Ga₂AlAs₃ (Cmc2₁, #36) was studied in PBEsol+D3, where its conduction-band effective mass equals 0.07 mₑ.